HSE06 gives Bi<sub>2</sub>Li<sub>2</sub>SrBaTe<sub>6</sub> (space group Pm, monoclinic) an energy of mixing from BaLiBiTe3 and SrLiBiTe3 in the P21/m structure of 2.560 meV/atom.